First-principles data

Task: estimate the ωB97M-V//r²SCAN+rVV10 result for SiMe3(NMe2) adsorbed on Si(100)-(2×1), with one OH and one H on each dimer, and every OH on the same side of the row (intact molecule, surface coverage 0.85 nm^-2) (remark: not checked against measurements).
Answer: adsorption energy, negative when adsorption is favourable -0.79 eV

Q: What does RPBE//rev-vdW-DF2 give for RhCp(CO)2 adsorbed on Al/Rh-terminated RhAl(110) (remark: the same calculation in rev-vdW-DF2 missed its lab check)?
A: The surface binding energy of the adsorbate, Eb (negative if bound) is -1.05 eV and the formation energy relative to Rh(s), CH₄(g), H₂O(g) and H₂(g) is 9.54 eV.

Q: What does RPBE//rev-vdW-DF2 give for cyclo-C(CH₂CH₃)CH₂CH₂CH₂CH_ads at the Ir(111) surface (remark: the same calculation in rev-vdW-DF2 missed its lab check)?
A: The surface binding energy of the adsorbate, Eb (negative if bound) is 0.36 eV and the formation energy relative to CH₄(g) and H₂(g) is 7.15 eV.

Task: estimate the rev-vdW-DF2 result for GaCl₃(ads) on TiN(111) with NH termination, one NH on every next nitrogen lattice site (intact molecule, surface coverage 1.08 nm^-2) (remark: not checked against measurements; an idealized termination; counts from the monomer, though the vapour can be largely dimers).
Answer: adsorption energy, negative when adsorption is favourable -1.56 eV

Task: estimate the HSE06-D3//r²SCAN+rVV10 result for SiH2(NEt2)2 adsorbed on fluorinated monoclinic ZrO2(-111), with 18.0 F per nm² (coverage 0.75 per nm², intact) (remark: not checked against measurements; the surface is metastable, as it has a lower form; a bond of the surface opens).
Answer: adsorption energy, negative when adsorption is favourable -1.27 eV

Q: What does r²SCAN+rVV10 give for NO on clean NiSi(010) (Pnma setting, b the shortest axis) (intact molecule, surface coverage 0.89 nm^-2) (remark: not checked against measurements; the thin slab distorts; the surface is metastable, as it has a lower form; at best metastable, as a reacted form is lower in r2SCAN+rVV10)?
A: The adsorption energy, negative when adsorption is favourable is -2.67 eV.

Q: What does ωB97M-V//r²SCAN+rVV10 give for HCHO on α-quartz SiO₂(0001) with 9.7 geminal silanols per nm² (intact molecule, surface coverage 0.70 nm^-2) (remark: the same calculation in r2SCAN+rVV10 missed its lab check; at best metastable, as a reacted form is lower in r2SCAN+rVV10)?
A: The adsorption energy, negative when adsorption is favourable is -0.37 eV.

Q: What does vdW-DF2 give for Ru(EtCp)2 adsorbed on bare W(110) (intact molecule, surface coverage 0.88 nm^-2) (remark: the same calculation in r2SCAN+rVV10 missed its lab check; partly dissociated, with a bond stretched by over 18%)?
A: The adsorption energy, negative when adsorption is favourable is -2.33 eV.

Task: estimate the ωB97M-V//r²SCAN+rVV10 result for GaEt3 adsorbed on fluorinated monoclinic HfO2(-111), with 18.3 F per nm² (intact molecule, surface coverage 0.76 nm^-2) (remark: not checked against measurements; the surface is metastable, as it has a lower form).
Answer: adsorption energy, negative when adsorption is favourable -0.82 eV

Q: What does RPBE//rev-vdW-DF2 give for Al(CH3CH(CH2)CH3)2(CH2CHCH2) adsorbed on Al/Co-terminated CoAl(110) (remark: the same calculation in rev-vdW-DF2 missed its lab check; a bond is so stretched that an adsorbate may be little more than its pieces; the program warned about an electronic state; some starts fell apart, so it may be short-lived)?
A: The surface binding energy of the adsorbate, Eb (negative if bound) is -0.93 eV and the formation energy referenced to solid Al and gas-phase CH₄ and H₂ is 9.20 eV.

Q: What does r²SCAN+rVV10 give for tricarbonyl(1,3-cyclohexadiene)ruthenium adsorbed on amorphous Si3N4 with 4.3 NH2 and 4.3 NH per nm² (coverage 0.86 per nm², intact) (remark: not checked against measurements; one small patch, and a learned potential made the glass; the surface is metastable, as it has a lower form)?
A: The adsorption energy, negative when adsorption is favourable is -0.80 eV.

Q: What does rev-vdW-DF2 give for the AlH₂(N(CH₃)₂) adsorbate on Mo(110) (remark: this method missed its lab check)?
A: The surface binding energy of the adsorbate, Eb (negative if bound) is -3.18 eV and the formation energy relative to Al(s), CH₄(g), NH₃(g) and H₂(g) is -0.81 eV.

Q: What does r²SCAN+rVV10 give for SiMe3(NMe2) adsorbed on bare C54-TiSi2(001) (coverage 0.64 per nm², intact) (remark: not checked against measurements; the thin slab distorts; the surface is metastable, as it has a lower form; a bond of the surface opens)?
A: The adsorption energy, negative when adsorption is favourable is -1.13 eV.

Q: What does r²SCAN+rVV10//rev-vdW-DF2 give for CH₃CH₂CH₂N(CH₃)CH₃/θ-CuAl₂(001) (Al-terminated) (remark: the same calculation in rev-vdW-DF2 missed its lab check)?
A: The surface binding energy of the adsorbate, Eb (negative if bound) is -1.12 eV and the formation energy (gas-phase references: CH₄, NH₃, H₂) is 3.22 eV.

Q: What does rev-vdW-DF2//r²SCAN+rVV10 give for Cl adatom on SH/H-terminated Ge(100)-(2×1) (one of each per dimer, all SH on the same side of the row) (adsorbate loading of 0.78 per nm²) (remark: not checked against measurements; a self-trapped state could be lower; the gap nearly closes, so it's sensitive to the cell and method)?
A: The adsorption energy, negative when adsorption is favourable is -2.14 eV and the Ead referenced to 0.5 Cl₂ is -0.72 eV.

Task: estimate the RPBE-D3//r²SCAN+rVV10 result for B2H6 adsorbed on a free monolayer of MoS2, with one top S in 16 missing (coverage 0.72 per nm², intact) (remark: not checked against measurements).
Answer: adsorption energy, negative when adsorption is favourable -0.30 eV